First-principles data

Calculations on the tetragonal (P42/nmc) phase of Hf0.5Zr0.5O2 doped with Mg on 3.12% of cation sites, with 1.56% of the O sites vacant for charge compensation (clamped to the polar phase's (111) plane at 0% biaxial strain, in its own lowest orientation, one quasi-random Zr16Hf15MgO63 cell) with r2SCAN+rVV10 (remark: this method missed its lab check) yield a mean static relative permittivity at constant strain of 55.5, an out-of-plane static permittivity at fixed strain, fourfold axis about 55° from the film normal of 61.3, a lowest eigenvalue of the clamped static dielectric tensor of 18.9, an ε_2^S (static, ε_1^S ≤ ε_2^S ≤ ε_3^S, principal values) of 65.1 and a maximum principal static dielectric constant, strain-clamped of 82.6.
With r2SCAN+rVV10, we obtain for ZrO2:Ti (Pca2₁, Ti on 6.25% of cation sites) ((111) film at +1% biaxial strain, one quasi-random Zr30Ti2O64 cell) (remark: not checked against measurements) a mean static relative permittivity at constant strain of 28.5, an out-of-plane static relative permittivity of the film, strain-clamped of 27.8, an ε_∞ (mean) of 5.14, a static dielectric tensor component ε_11 at fixed strain, with 1 along the long axis a of 23.0, a static dielectric constant along b at fixed strain of 30.6 and a static relative permittivity ε_r along the polar c-axis at constant strain of 31.9.
With DFT (LDA), we obtain for tetragonal (P42/nmc) ZrO2 co-doped with Gd on 12.5% and Ce on 6.25% of the cation sites, with compensating vacancies on 3.12% of the O sites (stress-free, one quasi-random Zr26Gd4Ce2O62 cell) (remark: the same calculation in r2SCAN+rVV10 missed its lab check) a mean static relative permittivity at constant strain of 32.1, a lowest eigenvalue of the clamped static dielectric tensor of 26.8, an ε_2^S (static, ε_1^S ≤ ε_2^S ≤ ε_3^S, principal values) of 32.7 and a maximum principal static dielectric constant, strain-clamped of 36.7.
With DFT-r2SCAN, we obtain for polar orthorhombic (Pca21) ZrO2 with Se on 1.56% of the anion sites (stress-free, Zr32O63Se cell) a mean static relative permittivity at constant strain of 26.8, a static dielectric tensor component ε_11 at fixed strain, with 1 along the long axis a of 22.9, a static dielectric constant along b at fixed strain of 29.0 and a static relative permittivity ε_r along the polar c-axis at constant strain of 28.5.
With DFT-r2SCAN, we obtain for the tetragonal (P42/nmc) phase of HfO2 doped with Ba on 3.12% of cation sites, with 1.56% of the O sites vacant for charge compensation (clamped to the polar phase's (001) plane at -2% biaxial strain, in its own lowest orientation, one quasi-random Hf31BaO63 cell) (remark: the same calculation in r2SCAN+rVV10 missed its lab check; the tetragonal cell is distorted, and is tetragonal only on average) a mean static relative permittivity at constant strain of 30.6, an ε_⊥ at constant strain (4-fold axis in-plane) of 28.4, a lowest eigenvalue of the clamped static dielectric tensor of 26.0, an ε_2^S (static, ε_1^S ≤ ε_2^S ≤ ε_3^S, principal values) of 28.0 and a maximum principal static dielectric constant, strain-clamped of 37.9.
With DFT-r2SCAN, we obtain for polar orthorhombic (space group No. 29) Hf0.5Zr0.5O2 co-substituted with Y (12.5% of cation sites) and Ce (6.25% of cation sites) plus compensating O-site vacancies (3.12% of O sites) (stress-free, one quasi-random Hf13Zr13Y4Ce2O62 cell) (remark: the polar phase is strongly distorted; a more distorted form of the stress-free polar phase is lower) a mean static relative permittivity at constant strain of 29.0, a static dielectric tensor component ε_11 at fixed strain, with 1 along the long axis a of 23.6, a static dielectric constant along b at fixed strain of 28.4 and a static relative permittivity ε_r along the polar c-axis at constant strain of 34.9.
Calculations on Pca2_1 ZrO2:Ge (6.25% of cation sites) with the dopants placed in successive adjacent cation planes perpendicular to the polar phase's c axis (stress-free, Zr30Ge2O64 cell) with DFT-HSE06 yield a mean static relative permittivity at constant strain of 27.5, a static dielectric tensor component ε_11 at fixed strain, with 1 along the long axis a of 20.3, a static dielectric constant along b at fixed strain of 29.7 and a static relative permittivity ε_r along the polar c-axis at constant strain of 32.4.
With DFT (LDA), we obtain for calcium-doped ZrO2 in the polar Pca2_1 phase, Ca on 3.12% of cation sites with compensating V_O on 1.56% of O sites ((111) film at -2% biaxial strain, one quasi-random Zr31CaO63 cell) (remark: not checked against measurements) a mean static relative permittivity at constant strain of 24.4, an out-of-plane static relative permittivity of the film, strain-clamped of 25.6, an ε_∞ (mean) of 5.43, a static dielectric tensor component ε_11 at fixed strain, with 1 along the long axis a of 20.2, a static dielectric constant along b at fixed strain of 24.8 and a static relative permittivity ε_r along the polar c-axis at constant strain of 28.1.
With DFT-PBEsol, we obtain for a perovskite cell of 8 SrTiO3 units with co-substitution of 1 Sr by La and 1 Ti by Sc (one quasi-random cell, stress-free, space group R3, pseudocubic axes a ≤ b ≤ c, single domain at 0 K and fixed strain) (remark: the same calculation in r2SCAN+rVV10 missed its lab check; a very soft mode makes the permittivity uncertain along one axis; the cell is polar, so this may be a frozen ferroelectric's response; omits the quantum motion that keeps real SrTiO3 non-polar) a mean zero-frequency dielectric permittivity ε(0) of 106, an ε_s along a of 106, a static permittivity ε_b of 106 and a static ε_r along c of 106.
With DFT-PBEsol, we obtain for the P21/c monoclinic phase of ZrO2 with Sc dopants at 6.25% of cation sites and charge-neutralizing O vacancies at 1.56% of sites (clamped to the polar phase's (001) plane at -3% biaxial strain, in its own lowest orientation, one quasi-random Zr30Sc2O63 cell) (remark: not checked against measurements) a mean static relative permittivity at constant strain of 19.0, a static ε_zz at fixed strain, z along the film normal, the long axis along z and the twofold axis normal to z of 16.4, an ε_∞ (mean) of 5.29, a lowest eigenvalue of the clamped static dielectric tensor of 16.3, an ε_2^S (static, ε_1^S ≤ ε_2^S ≤ ε_3^S, principal values) of 19.8 and a maximum principal static dielectric constant, strain-clamped of 20.8.
Calculations on polar orthorhombic (Pca21) HfO2 with Ti on 6.25% of the cation sites ((111) film at -2% biaxial strain, one quasi-random Hf30Ti2O64 cell) with DFT-PBEsol (remark: not checked against measurements) yield a mean static relative permittivity at constant strain of 22.6, an out-of-plane static relative permittivity of the film, strain-clamped of 24.5, an ε_∞ (mean) of 5.31, a static dielectric tensor component ε_11 at fixed strain, with 1 along the long axis a of 20.4, a static dielectric constant along b at fixed strain of 24.9 and a static relative permittivity ε_r along the polar c-axis at constant strain of 22.7.
Calculations on monoclinic P21/c Hf0.5Zr0.5O2 with 3.12% Si substitution on the cation sublattice and 1.56% uncompensated vacancies on the O sublattice (stress-free, one quasi-random Zr16Hf15SiO63 cell) with DFT-r2SCAN (remark: not checked against measurements) yield a mean static relative permittivity at constant strain of 18.6, an ε_∞ (mean) of 4.87, a lowest eigenvalue of the clamped static dielectric tensor of 15.4, an ε_2^S (static, ε_1^S ≤ ε_2^S ≤ ε_3^S, principal values) of 19.2 and a maximum principal static dielectric constant, strain-clamped of 21.3.
Calculations on monoclinic (P21/c) ZrO2 with Lu on 3.12% of the cation sites and Nb on 3.12% of the cation sites (stress-free, one quasi-random Zr30LuNbO64 cell) with DFT (LDA) yield a mean static relative permittivity at constant strain of 19.8, a lowest eigenvalue of the clamped static dielectric tensor of 16.0, an ε_2^S (static, ε_1^S ≤ ε_2^S ≤ ε_3^S, principal values) of 20.7 and a maximum principal static dielectric constant, strain-clamped of 22.6.
Calculations on t-phase (P42/nmc) HfO2 with Al dopants on 6.25% of cation sites and both compensating (1.56%) and uncompensated (3.12%) vacancies on the O sublattice (stress-free, one quasi-random Hf30Al2O61 cell) with DFT-HSE06 (remark: the same calculation in r2SCAN+rVV10 missed its lab check; the tetragonal cell is distorted, and is tetragonal only on average) yield a mean static relative permittivity at constant strain of 26.1, a lowest eigenvalue of the clamped static dielectric tensor of 20.4, an ε_2^S (static, ε_1^S ≤ ε_2^S ≤ ε_3^S, principal values) of 27.9 and a maximum principal static dielectric constant, strain-clamped of 30.0.
With DFT-PBEsol, we obtain for a rutile TiO2 supercell (8 formula units) with 1 Ge substituting for Ti ((110) film clamped to the lattice of RuO2, space group Cm, the ideal rutile cell's axes a ≤ b, single domain at 0 K and fixed strain) (remark: the same calculation in r2SCAN+rVV10 missed its lab check; a very soft mode makes the permittivity uncertain normal to the film; for one orientation of the dopants; the cell is polar, so this may be a frozen ferroelectric's response; undoped rutile TiO2 comes out much too soft) a mean zero-frequency dielectric permittivity ε(0) of 254, a static out-of-plane permittivity of 178, an ε_s along a of 235, a static permittivity ε_b of 235 and a static ε_r along c of 292.
Calculations on the polar Pca2₁ phase of Hf0.5Zr0.5O2 with 6.25 cat.% Ca and 6.25 cat.% W (stress-free, one quasi-random Hf14Zr14Ca2W2O64 cell) with r2SCAN+rVV10 yield a mean static relative permittivity at constant strain of 24.4, a static dielectric tensor component ε_11 at fixed strain, with 1 along the long axis a of 21.1, a static dielectric constant along b at fixed strain of 26.5 and a static relative permittivity ε_r along the polar c-axis at constant strain of 25.5.